With DFT-HSE06, we obtain for YPtSi [Pnma] (relaxed using the r2SCAN functional, b the shortest axis and c the longest) a ballistic conductance per area (across the (111) plane) of 0.506 ×10¹⁵ S/m².

Calculations on Li2IrGa [F-43m] (r²SCAN geometry) with r2SCAN with spin–orbit coupling yield a ballistic conductance per area (across the (001) plane) of 0.725 ×10¹⁵ S/m², a ballistic conductance per area (across the (110) plane) of 0.704 ×10¹⁵ S/m² and a ballistic conductance per area (across the (111) plane) of 0.696 ×10¹⁵ S/m².

With r2SCAN with spin–orbit coupling, we obtain for W2N (ditungsten nitride) [I41/amd] (r²SCAN geometry) (remark: the lattice has imaginary phonons at 295 K in one or more functionals) a ballistic conductance per area (across the (001) plane) of 0.686 ×10¹⁵ S/m², a ballistic conductance per area (across the (100) plane) of 0.852 ×10¹⁵ S/m², a ballistic conductance per area (across the (110) plane) of 0.850 ×10¹⁵ S/m², a ballistic conductance per area (across the (101) plane) of 0.838 ×10¹⁵ S/m² and a ballistic conductance per area (across the (111) plane) of 0.844 ×10¹⁵ S/m².

Calculations on In3Te4 [R-3m] (r²SCAN geometry) with LAK (remark: without dispersion, so weakly bound layers or chains may lie too far apart) yield a ballistic conductance per area (across the (0001) plane) of 0.0647 ×10¹⁵ S/m², a ballistic conductance per area (across the (10-10) plane) of 0.213 ×10¹⁵ S/m², a ballistic conductance per area (across the (11-20) plane) of 0.211 ×10¹⁵ S/m² and a ballistic conductance per area (across the (10-11) plane) of 0.212 ×10¹⁵ S/m².

With DFT-HSE06, we obtain for Cs5Cd2Tl11 [Amm2] (r2SCAN cell and atomic positions, with b > c > a) a ballistic conductance per area (across the (111) plane) of 0.197 ×10¹⁵ S/m².

With DFT-r2SCAN, we obtain for Li2Pd3B [P4332] (r²SCAN geometry) a ballistic conductance per area (across the (001) plane) of 0.327 ×10¹⁵ S/m², a ballistic conductance per area (across the (110) plane) of 0.324 ×10¹⁵ S/m² and a ballistic conductance per area (across the (111) plane) of 0.325 ×10¹⁵ S/m².

With DFT-r2SCAN, we obtain for TaH2 (tantalum dihydride) [Fm-3m] (r²SCAN geometry) a ballistic conductance per area (across the (001) plane) of 1.05 ×10¹⁵ S/m², a ballistic conductance per area (across the (110) plane) of 1.01 ×10¹⁵ S/m² and a ballistic conductance per area (across the (111) plane) of 1.02 ×10¹⁵ S/m².

Calculations on CaAg [Cmcm] with DFT-r2SCAN (remark: not checked against measurements) yield a ballistic conductance per area (across the (001) plane) of 0.638 ×10¹⁵ S/m², a ballistic conductance per area (across the (100) plane) of 0.429 ×10¹⁵ S/m², a ballistic conductance per area (across the (010) plane) of 0.491 ×10¹⁵ S/m², a ballistic conductance per area (across the (110) plane) of 0.450 ×10¹⁵ S/m², a ballistic conductance per area (across the (101) plane) of 0.583 ×10¹⁵ S/m² and a ballistic conductance per area (across the (011) plane) of 0.630 ×10¹⁵ S/m².

With DFT-HSE06, we obtain for La3MgBi5 [P63/mcm] (r2SCAN structure) (remark: without dispersion, so weakly bound layers or chains may lie too far apart) a ballistic conductance per area (across the (0001) plane) of 0.278 ×10¹⁵ S/m², a ballistic conductance per area (across the (10-10) plane) of 0.205 ×10¹⁵ S/m², a ballistic conductance per area (across the (11-20) plane) of 0.209 ×10¹⁵ S/m² and a ballistic conductance per area (across the (10-11) plane) of 0.271 ×10¹⁵ S/m².

With DFT-r2SCAN, we obtain for TlCu4S3 [P4/mmm] (r2SCAN structure) a ballistic conductance per area (across the (001) plane) of 0.134 ×10¹⁵ S/m², a ballistic conductance per area (across the (100) plane) of 0.328 ×10¹⁵ S/m², a ballistic conductance per area (across the (110) plane) of 0.295 ×10¹⁵ S/m², a ballistic conductance per area (across the (101) plane) of 0.308 ×10¹⁵ S/m² and a ballistic conductance per area (across the (111) plane) of 0.287 ×10¹⁵ S/m².

Calculations on LaCuGe2 [Cmcm] (r2SCAN structure, axes c < a < b) with r2SCAN with spin–orbit coupling yield a ballistic conductance per area (across the (111) plane) of 0.304 ×10¹⁵ S/m².

Calculations on Zr2CuGe4 [Cmcm] (crystal structure from r2SCAN, cell edges c, a, b in order of increasing length) with DFT-PBEsol yield a ballistic conductance per area (across the (111) plane) of 0.342 ×10¹⁵ S/m².

With r2SCAN with spin–orbit coupling, we obtain for beta-ditantalum hydride [C222] (r2SCAN-optimized geometry with lattice parameters a < b < c) a ballistic conductance per area (across the (001) plane) of 0.736 ×10¹⁵ S/m², a ballistic conductance per area (across the (100) plane) of 0.910 ×10¹⁵ S/m², a ballistic conductance per area (across the (010) plane) of 0.759 ×10¹⁵ S/m², a ballistic conductance per area (across the (110) plane) of 0.840 ×10¹⁵ S/m², a ballistic conductance per area (across the (101) plane) of 0.847 ×10¹⁵ S/m² and a ballistic conductance per area (across the (011) plane) of 0.798 ×10¹⁵ S/m².

Calculations on CaRhIn4 [Pmma] (r2SCAN structure, axes b < c < a) with DFT-HSE06 yield a ballistic conductance per area (across the (001) plane) of 0.216 ×10¹⁵ S/m², a ballistic conductance per area (across the (100) plane) of 0.204 ×10¹⁵ S/m², a ballistic conductance per area (across the (010) plane) of 0.324 ×10¹⁵ S/m², a ballistic conductance per area (across the (110) plane) of 0.304 ×10¹⁵ S/m², a ballistic conductance per area (across the (101) plane) of 0.223 ×10¹⁵ S/m² and a ballistic conductance per area (across the (011) plane) of 0.313 ×10¹⁵ S/m².

With LAK, we obtain for TaFeP [Pnma] (relaxed using the r2SCAN functional, b the shortest axis and c the longest) a ballistic conductance per area (across the (001) plane) of 0.190 ×10¹⁵ S/m², a ballistic conductance per area (across the (100) plane) of 0.168 ×10¹⁵ S/m², a ballistic conductance per area (across the (010) plane) of 0.233 ×10¹⁵ S/m², a ballistic conductance per area (across the (110) plane) of 0.214 ×10¹⁵ S/m², a ballistic conductance per area (across the (101) plane) of 0.185 ×10¹⁵ S/m² and a ballistic conductance per area (across the (011) plane) of 0.227 ×10¹⁵ S/m².

With LAK, we obtain for LiZnGe [P-6m2] (r²SCAN geometry) a ballistic conductance per area (across the (0001) plane) of 0.203 ×10¹⁵ S/m², a ballistic conductance per area (across the (10-10) plane) of 0.345 ×10¹⁵ S/m², a ballistic conductance per area (across the (11-20) plane) of 0.338 ×10¹⁵ S/m² and a ballistic conductance per area (across the (10-11) plane) of 0.328 ×10¹⁵ S/m².

With r2SCAN with spin–orbit coupling, we obtain for NaAuGe [Imm2] (r2SCAN structure, axes a < b < c) a ballistic conductance per area (across the (111) plane) of 0.443 ×10¹⁵ S/m².

With LAK, we obtain for MnP-type PdSn (relaxed using the r2SCAN functional, b the shortest axis and c the longest) a ballistic conductance per area (across the (001) plane) of 0.370 ×10¹⁵ S/m², a ballistic conductance per area (across the (100) plane) of 0.459 ×10¹⁵ S/m², a ballistic conductance per area (across the (010) plane) of 0.451 ×10¹⁵ S/m², a ballistic conductance per area (across the (110) plane) of 0.475 ×10¹⁵ S/m², a ballistic conductance per area (across the (101) plane) of 0.461 ×10¹⁵ S/m² and a ballistic conductance per area (across the (011) plane) of 0.442 ×10¹⁵ S/m².

With DFT-PBEsol, we obtain for Y5Ir3 [P63/mcm] (r²SCAN geometry) (remark: the structure isn't fully relaxed) a ballistic conductance per area (across the (0001) plane) of 0.278 ×10¹⁵ S/m², a ballistic conductance per area (across the (10-10) plane) of 0.226 ×10¹⁵ S/m², a ballistic conductance per area (across the (11-20) plane) of 0.226 ×10¹⁵ S/m² and a ballistic conductance per area (across the (10-11) plane) of 0.261 ×10¹⁵ S/m².

With DFT-r2SCAN, we obtain for LuRhSn [P-62m] (r²SCAN geometry) a ballistic conductance per area (across the (0001) plane) of 0.483 ×10¹⁵ S/m², a ballistic conductance per area (across the (10-10) plane) of 0.350 ×10¹⁵ S/m², a ballistic conductance per area (across the (11-20) plane) of 0.353 ×10¹⁵ S/m² and a ballistic conductance per area (across the (10-11) plane) of 0.475 ×10¹⁵ S/m².

With DFT-HSE06, we obtain for Ca5Ge3 [I4/mcm] (r²SCAN geometry) (remark: the structure isn't fully relaxed; its Fermi surface is small, so slight doping could change this greatly) a ballistic conductance per area (across the (001) plane) of 0.0374 ×10¹⁵ S/m², a ballistic conductance per area (across the (100) plane) of 0.0306 ×10¹⁵ S/m², a ballistic conductance per area (across the (110) plane) of 0.0312 ×10¹⁵ S/m², a ballistic conductance per area (across the (101) plane) of 0.0323 ×10¹⁵ S/m² and a ballistic conductance per area (across the (111) plane) of 0.0319 ×10¹⁵ S/m².

Calculations on LaAu [Cmcm] (r2SCAN structure, axes a < c < b) with LAK yield a ballistic conductance per area (across the (001) plane) of 0.432 ×10¹⁵ S/m², a ballistic conductance per area (across the (100) plane) of 0.455 ×10¹⁵ S/m², a ballistic conductance per area (across the (010) plane) of 0.439 ×10¹⁵ S/m², a ballistic conductance per area (across the (110) plane) of 0.467 ×10¹⁵ S/m², a ballistic conductance per area (across the (101) plane) of 0.483 ×10¹⁵ S/m² and a ballistic conductance per area (across the (011) plane) of 0.431 ×10¹⁵ S/m².

With r2SCAN with spin–orbit coupling, we obtain for HfPtGa [P-62c] (r2SCAN structure) a ballistic conductance per area (across the (0001) plane) of 0.233 ×10¹⁵ S/m², a ballistic conductance per area (across the (10-10) plane) of 0.0930 ×10¹⁵ S/m², a ballistic conductance per area (across the (11-20) plane) of 0.0955 ×10¹⁵ S/m² and a ballistic conductance per area (across the (10-11) plane) of 0.171 ×10¹⁵ S/m².

Calculations on CaPd5 [P6/mmm] with DFT-PBEsol (remark: not checked against measurements) yield a ballistic conductance per area (across the (0001) plane) of 0.933 ×10¹⁵ S/m², a ballistic conductance per area (across the (10-10) plane) of 0.645 ×10¹⁵ S/m², a ballistic conductance per area (across the (11-20) plane) of 0.663 ×10¹⁵ S/m², a ballistic conductance per area (across the (10-11) plane) of 0.899 ×10¹⁵ S/m² and a ballistic conductance per area (mean over all planes) of 0.813 ×10¹⁵ S/m².